Simulation summary

Ge2Bi2Te5 (R3m, #160) was studied in HSE06 hybrid DFT, where its calculated E_g (direct) equals 0.553 eV.

Within DFT-LDA, Na2CdCl4 (Cmmm) (on the lattice of Na2MgCl4) is found to have a calculated E_g (direct) of 4.048 eV.

Within HSE06 hybrid DFT, InGa4AlAs6 (P3m1) is found to have a calculated E_g (direct) of 1.059 eV.

Within DFT (PBEsol), Cu2CdGeS2Se2 (C2) (remark: doubtful: the gap is so narrow that the bands may be crossed or inverted) is found to have a calculated E_g (direct) of 0.062 eV.

CsKGeCl6 (F-43m, #216) was studied in mTASK, where its calculated E_g (direct) equals 3.863 eV.

Within DD-r2SCANH+SOC, Ba2ZrPtO6 (Fm-3m) is found to have a calculated E_g (direct) of 3.606 eV.

Within HSE06 hybrid DFT, RbMgZnBO3Br2 (R3, #146) is found to have a calculated E_g (direct) of 5.529 eV.

Within HSE06+D3(BJ), gamma-indium(II) selenide (+3% strain along [1-100], no Poisson relaxation) is found to have a calculated E_g (direct) of 0.906 eV. As measured, unstrained InSe (rhombohedral, R3m) has a smallest direct gap of 1.35 eV.